Computed values

Formula & Space group & Case & Theory & Remark & Result \\
\hline
ferroelectric orthorhombic ZrO2 & - & Ni_{i}, growth conditions chosen to minimise the dopant's formation energy, Ni chemical potential 0 eV referenced to the element & r2SCAN with HSE06 band edges & a lower state may be missing; not checked against measurements & formation energy with Fermi level at valence band top (charge -2) 12.81 eV; formation energy with Fermi level in mid gap 2.56 eV \\
4H-SiC & P6_3mc & Ni_{Si}, site 2b, first shell 4 × C at 1.89 Å on average, in the dopant's best-case growth limit, with Ni at -0.49 eV and Si at -0.59 eV versus their elemental reference phases & r2SCAN with HSE06 band edges & an unsure finite-size correction; not checked against measurements & formation energy with Fermi level at valence band top (charge -3) 11.88 eV \\
anatase TiO2 & - & K_{i}, growth conditions chosen to minimise the dopant's formation energy, K chemical potential -1.66 eV referenced to the element & r2SCAN with HSE06 band edges & a lower state may be missing; not checked against measurements & formation energy with Fermi level at valence band top (charge +1) 1.09 eV; formation energy with Fermi level in mid gap 2.91 eV \\